[DFT (PBEsol)] NbAlCoNi [Pmmm]: crystal density = 7.674 g cm⁻³, mean nearest-neighbour (NN) spacing = 2.534 angstrom, lattice parameter along the a axis = 2.769 angstrom, b-axis length = 4.245 angstrom, lattice parameter c = 4.373 angstrom, ⟨d⟩ from the Al site to its 12 NNs = 2.677 angstrom
[DFT (PBEsol)] In₂PAs [F-43m], -0.8% biaxial strain in the (001) plane: crystal density = 5.270 g cm⁻³, mean nearest-neighbour (NN) spacing = 2.564 angstrom, minimum first-shell distance around As = 2.590 angstrom, longest As–X distance (X = first-shell neighbor) = 2.611 angstrom, εzz (z normal to the (001) plane) = 0.889 %